First-principles data

formula & space group & system & theory & remark & formation energy [eV] \\
\hline
Pd3BaGe & Imma & neutral Pd-site vacancy (site 2 of 2), supercell size: 30 atoms, reference: pure elements & r²SCAN & - & 1.06 \\
SnTi8 & I4/mmm & neutral Sn-on-Ti antisite defect (next to 2 Sn and 10 Ti), supercell of 27 atoms, under tin-rich conditions & GGA-PBEsol & - & -0.71 \\
B4PAs2Sb & R3m & neutral Sb-on-P antisite defect, supercell size: 32 atoms, reference: pure elements & HSE & doubtful: it includes the strain energy of another functional's geometry & 1.46 \\
SnPd5Se & P4/mmm & neutral Se-on-Pd antisite defect (12-fold site), supercell size: 28 atoms, reference: pure elements & r²SCAN & - & 1.53 \\
Ba2AuSi & R3m & neutral Au vacancy, 28-atom cell, from the pure elements & HSE & doubtful: it includes the strain energy of another functional's geometry & 1.86 \\
Cd5STe4 & Cm & neutral Te vacancy (site 4 of 4), 30-atom cell, from the pure elements & LDA & doubtful: it includes the strain energy of another functional's geometry & 3.23 \\
InY2P & R-3m & neutral Y-on-In antisite defect, supercell size: 28 atoms, reference: pure elements & r²SCAN & - & 1.89 \\
Y4S3O4 & Amm2 & neutral Y-site vacancy (site 1 of 3), supercell size: 33 atoms, reference: pure elements & MACE-MPA-0 (machine-learned potential) & - & 8.71 \\
PtCo2Te4 & Fd-3m & neutral Pt-site vacancy, supercell size: 28 atoms, reference: pure elements & r²SCAN+rVV10 & - & 0.57 \\
Rh5Ir4 & I4/mmm & neutral Rh-on-Ir antisite defect, supercell of 27 atoms, under rhodium-rich conditions & r²SCAN & - & -0.04 \\
PdCa3Ge3 & Cmcm & neutral C in an interstitial position, supercell size: 28 atoms, reference: pure elements & MS-B86bl & doubtful: it includes the strain energy of another functional's geometry & 2.19 \\
Ta3Nb3W2C4 & P3m1 & neutral Ta vacancy (site 2 of 3), 48-atom cell, from the pure elements & HSE & doubtful: it includes the strain energy of another functional's geometry & 5.16 \\
AgCs2As & Cmcm & neutral Cs-on-Ag antisite defect, supercell size: 32 atoms, reference: pure elements & r²SCAN+D4 & - & 1.45 \\
CoRu5Ta2 & P4/mmm & neutral Ru-site vacancy (next to 8 Ru and 4 Ta), supercell size: 32 atoms, reference: pure elements & r²SCAN & - & 2.52 \\
Ca4Sb2S & I-42d & neutral H in an interstitial position, supercell size: 28 atoms, reference: pure elements & GGA-PBEsol & - & 0.33 \\
Na3Sr2CaSb2Bi & Amm2 & neutral Bi vacancy, 36-atom cell, from the pure elements & PET-OMat-S+D3(BJ) (machine-learned potential) & - & 2.64 \\
CuRbCs4Sb2 & R-3m & neutral Sb-site vacancy, supercell size: 32 atoms, reference: pure elements & HSE & doubtful: it includes the strain energy of another functional's geometry & 3.37 \\
Ni6BSn2 & Fm-3m & neutral Ni vacancy, 36-atom cell, from the pure elements & r²SCAN & - & 0.79 \\
Sr2MgS3 & P-3m1 & neutral S vacancy (next to 3 Mg and 3 Sr), 24-atom cell, from the pure elements & MACE-MPA-0 (machine-learned potential) & - & 4.22 \\
FeTa4P & P4/mcc & neutral Fe-on-Ta antisite defect, supercell size: 24 atoms, reference: pure elements & vdW-DF2 & doubtful: it includes the strain energy of another functional's geometry & 0.25 \\
Hf4Ru7Ge6 & Im-3m & neutral Ru vacancy (12-fold site), 34-atom cell, from the pure elements & PET-OMAD-S (machine-learned potential) & - & 1.71 \\
NiPtCo2Fe2 & P3m1 & neutral Ni-on-Co antisite defect (11-fold site), supercell size: 36 atoms, reference: pure elements & SevenNet-l3i5 (machine-learned potential) & - & -0.08 \\
Mo5Ta3 & Im-3m & neutral Ta-site vacancy, supercell of 32 atoms, under tantalum-rich conditions & r²SCAN+D3(BJ)+SOC & - & 5.22 \\
RhZr6As2 & P31m & neutral Zr-site vacancy (14-fold site), supercell size: 27 atoms, reference: pure elements & vdW-DF2 & doubtful: it includes the strain energy of another functional's geometry & 1.04 \\